According to r²SCAN, PtNbHfS<sub>6</sub> (P3m1) has a density of states within about 0.2 eV of the Fermi level of 0.264 states/eV per atom.

According to AM05, GeCSi<sub>6</sub> (Cmm2) has a density of states within about 0.2 eV of the Fermi level of 0.050 states/eV per atom.

According to r²SCAN, Mn<sub>7</sub>Ir (Fm-3m) (+0.5% strain applied along the [001] axis) has a density of states within about 0.2 eV of the Fermi level of 0.730 states/eV per atom, a spin polarisation near the Fermi level of -44.04 % and a largest spin moment on one atom of 3.805 μB.

At the BEEF-vdW level, FeCo2Pb (Fm-3m) shows a density of states within about 0.2 eV of the Fermi level of 1.035 states/eV per atom, a mean Fermi velocity of 2.100 10⁵ m/s, a spin polarisation near the Fermi level of -65.58 %, a shear modulus (Hill average) of 42.14 GPa, a Young's modulus (Hill average) of 113.9 GPa and an elastic constant C11 of 162.9 GPa.

At the LDA level, Mn6Ge2P (P-62m) (spins ferromagnetic) shows a density of states within about 0.2 eV of the Fermi level of 0.869 states/eV per atom, a spin polarisation near the Fermi level of 61.54 % and a largest spin moment on one atom of 2.463 μB.

At the r²SCAN level, Ni<sub>2</sub>GeSi (P4/nmm) (under biaxial strain of +3% in the (001) plane, other dimensions fixed) (remark: doubtful) shows a density of states within about 0.2 eV of the Fermi level of 0.314 states/eV per atom and an energy relative to the unstrained cell of 21.17 meV/atom.

According to HSE06, Pd<sub>2</sub>LaBaP<sub>2</sub> (P-3m1) (biaxially strained by -1.2% in the (0001) plane) has a density of states within about 0.2 eV of the Fermi level of 0.178 states/eV per atom.

According to LAK, Co<sub>2</sub>Cu<sub>3</sub>Mo (P-6m2) has a density of states within about 0.2 eV of the Fermi level of 0.536 states/eV per atom, a spin polarisation near the Fermi level of -21.26 % and a largest spin moment on one atom of 2.045 μB.

According to r²SCAN, rutile VO<sub>2</sub> (under uniaxial strain of +1.5% in the [110] direction, other dimensions fixed) has a density of states within about 0.2 eV of the Fermi level of 0.468 states/eV per atom, a spin polarisation near the Fermi level of 100 %, a largest spin moment on one atom of 1.149 μB, an energy relative to the unstrained cell of 3.218 meV/atom and a uniaxial stress, positive in tension of 7.301 GPa.

At the OFR2 level, Sn<sub>2</sub>CdCa<sub>4</sub> (R-3m) shows a density of states within about 0.2 eV of the Fermi level of 0.167 states/eV per atom.

According to AM05+SOC, MoCsSeO<sub>6</sub> (P312) (using the CsMoTeO<sub>6</sub> cell parameters) has a density of states within about 0.2 eV of the Fermi level of 0.179 states/eV per atom.

According to r²SCAN, In<sub>2</sub>CuAu<sub>3</sub> (P3m1) (using the Au<sub>3</sub>AgIn<sub>2</sub> cell parameters) has a density of states within about 0.2 eV of the Fermi level of 0.325 states/eV per atom.

At the PBEsol level, Fe<sub>2</sub>CuInS<sub>4</sub> (I-42m) (under biaxial strain of +1.5% in the (001) plane, other dimensions fixed) shows a density of states within about 0.2 eV of the Fermi level of 0.886 states/eV per atom, a largest spin moment on one atom of 2.787 μB, an energy relative to the unstrained cell of 3.894 meV/atom and a mean in-plane stress, positive in tension of 2.251 GPa.

According to PBEsol, AlCuAgNi (Pmmm) has a density of states within about 0.2 eV of the Fermi level of 0.426 states/eV per atom and a mean Fermi velocity of 5.856 10⁵ m/s.

At the LAK level, Ru (Pm-3n) shows a density of states within about 0.2 eV of the Fermi level of 1.279 states/eV per atom.

At the r2SCAN+SOC level, Y3MnO (P4/mbm, no. 127) shows a density of states within about 0.2 eV of the Fermi level of 0.698 states/eV per atom, a largest spin moment on one atom of 4.121 μB and a largest orbital moment on one atom, in size of 0.007 μB.